First-principles data

Formula; Symmetry; Functional; Computed minimum direct energy gap [eV]; Z(VBM); Z(CBM); Computed energy gap including spin-orbit interaction [eV]; Computed lowest direct energy gap with spin–orbit effects [eV]; experimental value
rock-salt CsF; Fm-3m; GW (G0W0@r2SCAN); 9.45; 0.79; 0.89; 9.04; 9.41; band gap 9.9 eV (rocksalt)